gaseous WMe3⁻, triplet, anion of: trimethyltungsten by ωB97M-V//ωB97X-D3(BJ) (remark: spin-contaminated) => electronic energy difference E(quintet) − E(triplet) 0.25 eV
bare a-InGaZnO4, surface Zn atom (bonded to 2 O, and to C of the adsorbate; 2.9 Å below the adsorbate-free surface's top heavy atom) beside intact adsorbed hexafluorobutadiene, at a coverage of 0.86/nm² by r²SCAN on r²SCAN+rVV10 geometries (remark: one small patch, and a learned potential made the glass; a bond of the surface opens) => ground-state QTAIM charge of Zn 1.11 e, Zn Bader charge (core-hole state, incl. hole charge) 1.67 e
zinc-blende Si0.5Ge0.5, point defect Pd_{Si}, ordered compound, not a random alloy, M_tot(q = 0) = 0 μB, M_tot(q = -1) = 1 μB by DD-r²SCAN (remark: the same atoms are lower as another defect; the spin is unsure; such values missed their lab check) => E_rel (q = 0, from the q = -1 geometry) 0.16 eV, S (q = 0, from the q = -1 geometry) 14, 1D effective phonon energy ħΩ, charge 0, 0/-1 CCD 11 meV, E_rel (q = -1, from the q = 0 geometry) 0.13 eV, S (q = -1, from the q = 0 geometry) 14, 1D effective phonon energy ħΩ, charge -1, 0/-1 CCD 9 meV
In-Zn-O in the amorphous phase (In:Zn at. ratio 1:2), O atom (bonded to 1 In and 3 Zn at 1.94 to 2.10 Å), defect-free, melt-quenched sample 2 by r²SCAN with semicore states (remark: such values missed their lab check; a learned potential made the glass) => electric quadrupole coupling constant C_Q of the O-17 nucleus 2.14 MHz
gadolinium-doped ZrO2, antipolar orthorhombic phase (Pbca), 6.25% of cation sites doped, 1.56% of oxygen sites vacant as compensation, coherent with the (001) plane of the polar phase at +2% biaxial strain, in its own most stable orientation, one SQS supercell (Zr30Gd2O63) by DFT (LDA) (remark: not checked against measurements) => pseudocubic short-axis length 4.928 Å, intermediate pseudocubic lattice parameter 5.143 Å, max(apc, bpc, cpc) 5.320 Å
N incorporated in place of trivalent Si (bonded to three Si) near the interface of the Al2O3/Si(001) stack, 0.9 Å below the upper Al2O3/Si(001) interface (interface 1), in the Si by DFT-HSE06 (remark: one site in one model; not checked against measurements) => passivation reaction energy (negative if exothermic) exchanging atoms with N2 molecules and Si (Fermi level at mid-gap of Si) -1.38 eV
amorphous Al2O3 with 7.2 F per nm², surface Al atom (bonded to F and 4 O, and to C of the adsorbate; 1.8 Å below the adsorbate-free surface's top heavy atom) beside intact adsorbed CO, coverage 0.90 per nm² by r²SCAN ΔSCF on r²SCAN+rVV10 geometries (remark: its lab check passed, but had no case like this; one small patch, and a learned potential made the glass; the surface is metastable, as it has a lower form; its calibration, in a metal, may not carry over) => aluminum 2p3/2 ionisation energy referred to the adsorbate-free surface's vacuum level after calibration against a single measured line 82.01 eV
MoSi2 (space group I4/mmm), Sn on Si's site by RPBE (remark: not checked against measurements) => E_f − E_f,min for Sn sites, Mo-rich limit bounded by zero native defect formation energy 0.00 eV, E_f − E_f,min for Sn sites, Si-rich limit bounded by zero native defect formation energy 0.83 eV, formation energy above that of the most favorable Sn site, for chemical potentials at the middle of their allowed range 0.00 eV